Calculated properties

Compound, Space group, System, Functional, Azimuthally averaged tensile surface stress [N/m]
BaYAgSe3 (barium yttrium silver selenide), #63, "(130) surface, terminated by Ag over BaSe", r2SCAN+rVV10, 0.7
BaSrAuO3, C2/m, "(100) surface, ending in 2 O over BaSr", DFT (r2SCAN), 1.9
Y-Pt compound Y2Pt, #62, "(001) surface, terminated by Y over Pt", DFT (r2SCAN), 1.0
K-Hg compound K2Hg7, #164, "(10-10) surface, terminated by Hg over K", DFT (r2SCAN), 0.1
FeTi2O2(PO4)2, #14, "(100) surface, terminated by half a layer of Fe over O", r2SCAN+U, 0.9
Ti-Zn-Ga compound Ti2ZnGa3, #65, "(001) surface, terminated by half a layer of ZnGa2 over Ti2Ga", DFT (r2SCAN), 1.8
SrLaAuTe2S, #63, "(130) surface, terminated by Au over S", r2SCAN+rVV10, 0.3
Ca-Ag compound CaAg, #63, "(010) surface, terminated by Ca over Ag", DFT (r2SCAN), 0.5